DFT results

NiPd in P4/mmm, 3 + 3 superlattice
functional: GGA-PBE
theoretical density: 10.40 g/cc
mean nearest-neighbour distance: 2.553 Å
unit cell dimension a: 2.700 Å
cell length c: 10.85 Å
avg. distance from Pd to its 12 NNs: 2.738 Å
avg. distance from Ni to its 12 NNs: 2.574 Å

AlInGa2Sb4 in Pc, 2 + 2 superlattice
functional: GGA-PBEsol
theoretical density: 5.292 g/cc
mean nearest-neighbour distance: 2.669 Å
unit cell dimension a: 7.232 Å
length of lattice vector b: 8.784 Å
cell length c: 7.590 Å
lattice angle β of the conventional cell: 90.00 degrees

Mn₆ZnHgCN in #123, superlattice period 2 + 2
functional: GGA-PBE
theoretical density: 8.424 g/cc
mean nearest-neighbour distance: 2.111 Å
unit cell dimension a: 3.988 Å
cell length c: 15.41 Å
avg. distance from Zn to its 12 NNs: 2.723 Å
avg. distance from Hg to its 12 NNs: 2.856 Å

B₂TaNbO₈ in #51, superlattice period 2 + 2
functional: GGA-PBEsol
theoretical density: 6.631 g/cc
mean nearest-neighbour distance: 1.565 Å
unit cell dimension a: 6.222 Å
length of lattice vector b: 6.222 Å
cell length c: 5.478 Å
avg. distance from Ta to its 8 NNs: 2.068 Å

Hf3ZrSiCN2 in P1, 2 + 2 superlattice
functional: GGA-PBEsol
theoretical density: 10.37 g/cc
mean nearest-neighbour distance: 2.180 Å
unit cell dimension a: 5.669 Å
length of lattice vector b: 5.735 Å
cell length c: 7.331 Å
avg. distance from C to its 6 NNs: 2.294 Å

TaNbW2Ge2Si6 in Pm, 1 + 1 superlattice
functional: r²SCAN
theoretical density: 9.200 g/cc
mean nearest-neighbour distance: 2.639 Å
unit cell dimension a: 6.556 Å
length of lattice vector b: 3.266 Å
cell length c: 8.684 Å
lattice angle β of the conventional cell: 112.0 degrees

NaLiTaNbO6 in R3, 2 + 2 superlattice
functional: GGA-PBE
theoretical density: 5.679 g/cc
mean nearest-neighbour distance: 1.986 Å
unit cell dimension a: 5.394 Å
cell length c: 27.83 Å
avg. distance from Li to its 6 NNs: 2.261 Å
avg. distance from Na to its 6 NNs: 2.426 Å